Simulation summary

At the PBEsol on HSE06 geometries level, a $\mathrm{Mg_{Hf}}$ center in monoclinic HfO$_2$ (charge -1, spin 1/2, about C1 symmetry, nucleus: O with 2 Hf at 2.16 to 2.23 Å and 1 Mg at 2.17 Å, with the most spin) (remark: this charge is never the stable one) shows an isotropic ¹⁷O hyperfine constant A$_{iso}$ of -21.3 MHz, an anisotropic ¹⁷O hyperfine coupling constant b (A∥ = a + 2b) of -85.7 MHz, an electric quadrupole interaction constant eQV_zz/h of O-17 of -9.42 MHz and a Voronoi atomic spin population ρ of 0.591 electrons. According to DD-PBE0 on HSE06 geometries, As on Si's site next to B on Si's site in α-quartz SiO2 (P3221) (charge -1, spin 1/2, about C1 symmetry, nucleus: O with 1 Si at 1.61 Å and 1 As at 1.76 Å, 1.76 Å from the atom with the most spin) (remark: this charge is never the stable one) has an isotropic ¹⁷O hyperfine constant A$_{iso}$ of -18.2 MHz, an anisotropic ¹⁷O hyperfine coupling constant b (A∥ = a + 2b) of -4.80 MHz, an electric quadrupole interaction constant eQV_zz/h of O-17 of -7.93 MHz and a Voronoi atomic spin population ρ of 0.024 electrons.